Computed values

We ran ωB97M-V/SMD//B3LYP-D4 on the aqueous cleavage of the Si-O bond of Si(CH=CH2)(OH)2-OSiH3 (a cluster model of a low-k film or a silane's monolayer) by HF2⁻ (3 further explicit waters, etchant at 1 mol/L, associative path) (remark: this method missed its lab check) and found that its ΔG‡(25 °C, largest rise from reactants or any earlier minimum) is 49.5 kJ mol⁻¹, its log10(k_Eyring/s⁻¹) per bond at 25 °C with 1 mol/L etchant is 4.1 and its log_10 of the per-bond second-order Eyring rate constant (M⁻¹ s⁻¹) at 25 °C in the dilute limit is 4.1.